Computed values

When HfO₇STiZr₂ (No. 5) is calculated with PBEsol, the mean atomic volume is 14.6 A^3/atom.
We ran r²SCAN on the (001) surface of Ga₄Ru₃ (No. 12) (14.3 Å film) and found that its average DOS within approximately ±0.2 eV of the Fermi level is 0.747 states/eV per atom.
When a N-on-C substitution in CGe₃Si₄ (No. 1) (1 in 4) is calculated with LDA, the energy of substitution is -2.09 eV.
When the (100) surface of gamma-CuTi (6.2 Å film) is calculated with PBEsol (remark: doubtful: it includes the strain energy of another functional's geometry), the surface energy per unit area is 2.28 J m-2.
We ran PET-MAD-S 1.6 (machine-learned potential) on GeSi₃W₂ (No. 38) (remark: without LO-TO splitting) and found that its highest optical phonon frequency at Γ is 416 cm⁻¹.
We ran PBE on neutral antisite Si on the Ni sublattice in CoNiSi₄ (No. 123) (24-atom cell) and found that its average DOS within approximately ±0.4 eV of the Fermi level is 0.262 states/eV per atom.
We ran PBE+D3(BJ) on a neutral Se vacancy (site 4 of 7) in W4SSe7 (P3m1) (36-atom cell, from the pure elements) and found that its formation energy is 3.08 eV.
We ran r²SCAN on a neutral vacant N site in rock-salt NZr (No. 225) (54-atom cell) and found that its average DOS within approximately ±0.4 eV of the Fermi level is 0.332 states/eV per atom.